Compound & Case & Method & Remark & Result \\
\hline
interfacial N in the Rh(111)/Ta-TaN(0001) coincidence interface (Ta-terminated TaN, WC structure type) & one solute atom per 1.00 nm², matched at 16:13 surface cells, rotated by 13.9°, TaN strained by 1.5% and 1.5% & DFT-PBEsol & the same calculation in r2SCAN missed its lab check; an idealized interface, with no sites tried inside the TaN; the conductor would break within itself first & Rice-Wang change in the work of separation per solute atom (negative if embrittling) (solute on the TaN fracture surface) -2.29 eV \\
Cl substituting for Sc at the Σ3 (112)[1-10] symmetric tilt grain boundary in L12 Al3Sc & one solute atom per 1.64 nm² & DFT-PBEsol & not checked against measurements; the cut leaves faces that lie above the crystal's plain ones & Rice-Wang change in the work of separation per solute atom (negative if embrittling) (solute at its most stable site on either fracture surface) -2.36 eV \\